Simulation summary

formula & space group & case & method & remark & result \\
\hline
hexagonal Re4ZrHf & P63mc, no. 186 & - & AM05 & doubtful: it includes the strain energy of another functional's geometry & heat of formation -0.36 eV/atom \\
trigonal WCrInScO8 & P3m1, no. 156 & - & r2SCAN & - & median of the optical transition energies 5.881 eV \\
monoclinic Cu4Hf3Si4 & C2/m, no. 12 & In_Si (3-fold site), 1 out of 12 & HSE12s & - & mean density of states in a window of roughly ±0.4 eV centred on E_F 0.304 states/eV per atom \\
Pt2In3 & P-3m1 & Ag substituting for Pt, 8.33% Ag & OFR2 & - & mean density of states in a window of roughly ±0.4 eV centred on E_F 0.263 states/eV per atom \\
In2Ga3AsSb4 & Imm2 & neutral Ga-on-In antisite (next to 2 As and 2 Sb), 30-atom cell, from the pure elements & PET-OMat-S (machine-learned potential) & - & formation energy E_f -0.06 eV \\
Ta2S & - & substitutional vanadium impurity at the tantalum site (13-fold site) in a sheet, 25% V substitution & r2SCAN & - & lattice parameter along the a axis 3.271 Å; distance between the outermost atomic planes 6.889 Å; average bond length at the dopant site (13 nearest neighbors) 2.898 Å; change in the in-plane area per atom -2.897 % \\
hexagonal Zn2CoLa6 & P-62m, no. 189 & neutral Co_i, pure-element reservoirs, 27-atom supercell & r²SCAN+rVV10 & doubtful: it includes the strain energy of another functional's geometry & formation energy E_f 0.22 eV \\
orthorhombic IrRu5Ti6 & Immm, no. 71 & Sc_Ti (next to 2 Ir and 6 Ru), 1 out of 12 & HSE06 & - & mean density of states in a window of roughly ±0.4 eV centred on E_F 0.193 states/eV per atom \\
BaMgPdZn & R3m & In substituting for Mg, 1 in 8 & r²SCAN+D3(BJ) & - & mean density of states in a window of roughly ±0.4 eV centred on E_F 0.529 states/eV per atom \\
MgScCu2 & P63/mmc & - & MS-B86bl & doubtful: it includes the strain energy of another functional's geometry & heat of formation -0.20 eV/atom \\
cubic Ga3CoSc & Pm-3m, no. 221 & Li_Ga (14-fold site), 1 out of 18 & HSE06 & - & mean density of states in a window of roughly ±0.4 eV centred on E_F 0.320 states/eV per atom \\
trigonal NbHf4TiC6 & P3m1, no. 156 & P_C (site 1 of 6), 1 out of 24 & r2SCAN & - & lattice parameter along the a axis 3.248 Å; unit cell dimension c 15.89 Å; average bond length at the dopant site (6 nearest neighbors) 2.436 Å; relative change in volume per atom 1.777 % \\